DFT results

Cr4Rh5Ir4 (space group I4/m) by r2SCAN meta-GGA => Cr–Rh nearest-neighbor distance 2.63 angstrom, Cr–Ir nearest-neighbor distance 2.66 angstrom
CoPdAl2 (space group P4/mmm) by r2SCAN meta-GGA => Co–Al nearest-neighbor distance 2.57 angstrom, Pd–Al nearest-neighbor distance 2.57 angstrom
Sc4SnS2 (space group Cmcm) by r2SCAN meta-GGA => Sc–S nearest-neighbor distance 2.52 angstrom, Sc–Sn nearest-neighbor distance 2.91 angstrom
Mg5Rh2Ag (space group Pbam) by r2SCAN meta-GGA => Mg–Ag nearest-neighbor distance 2.69 angstrom, Mg–Rh nearest-neighbor distance 2.76 angstrom
YMgAu4Ga2 (space group R-3m) by r2SCAN meta-GGA => Au–Ga nearest-neighbor distance 2.68 angstrom, Mg–Au nearest-neighbor distance 2.74 angstrom, Y–Au nearest-neighbor distance 3.01 angstrom
Ba2SnTe4 (space group P21/m) by r2SCAN+rVV10 => Sn–Te nearest-neighbor distance 2.74 angstrom, Ba–Te nearest-neighbor distance 3.51 angstrom
C14H22O4 (space group P21) by r2SCAN+rVV10 => C–H nearest-neighbor distance 1.09 angstrom, C–O nearest-neighbor distance 1.40 angstrom
Y5Rh6In (space group Immm) by r2SCAN meta-GGA => Y–Rh nearest-neighbor distance 2.83 angstrom, Rh–In nearest-neighbor distance 2.91 angstrom
Zr4RuCu (space group P4/mmm) by r2SCAN meta-GGA => Zr–Ru nearest-neighbor distance 2.82 angstrom, Zr–Cu nearest-neighbor distance 2.87 angstrom
Cs2KNbPo4 (space group I-42m) by r2SCAN+rVV10 => Nb–Po nearest-neighbor distance 2.72 angstrom, K–Po nearest-neighbor distance 3.49 angstrom, Cs–Po nearest-neighbor distance 3.78 angstrom
Cs3KCdCl6 (space group R-3c) by r2SCAN+rVV10 => Cd–Cl nearest-neighbor distance 2.66 angstrom, K–Cl nearest-neighbor distance 3.09 angstrom, Cs–Cl nearest-neighbor distance 3.45 angstrom
Ca2AsBr (space group C2/c) by r2SCAN+rVV10 => Ca–As nearest-neighbor distance 2.87 angstrom, Ca–Br nearest-neighbor distance 3.07 angstrom